Formula; Space group; System; Method; Calculated band gap [eV]
YInSe3; R3m; sheet, 1 layer; HISS; 1.45